Simulation summary

a free-standing (101) film of 8 cation layers cut from polar orthorhombic (Pca21) ZrO2 (polar axis c, with 1 H2O taken up on each face per 37 Å² cell) was studied in r²SCAN on r²SCAN+rVV10 geometries (remark: not checked against measurements; it may have no barrier to the lower form; sensitive to the arrangement of H; only metastable), where its vacuum level offset ΔE_vac (positive polar face minus negative polar face) equals -2.02 eV.
a freestanding polar orthorhombic (Pmn2_1) HfO2 (101) slab with 6 cation layers (indexed on a 3.4 × 5.1 × 3.8 Å cell, with 1 × (OH⁻ added on the positive face and H⁺ added on the negative face) per 26 Å² cell, faces named by its polarization as cut) was studied in r²SCAN+rVV10 (remark: not checked against measurements; the film left that phase as it relaxed, and what it became depends on the search; sensitive to the arrangement of H), where its vacuum level offset ΔE_vac (positive polar face minus negative polar face) equals 0.41 eV.
Within r²SCAN on r²SCAN+rVV10 geometries, a Pca2_1 Hf0.5Zr0.5O2 (101) slab in vacuum (8 cation layers) (c-axis polarization, plane-by-plane Hf/Zr alternation, 2 extra F⁻ on the + surface and as many F in place of O on the − surface per 37 Å² cell) (remark: not checked against measurements; it may have no barrier to the lower form; only metastable) is found to have a vacuum level offset ΔE_vac (positive polar face minus negative polar face) of -1.15 eV.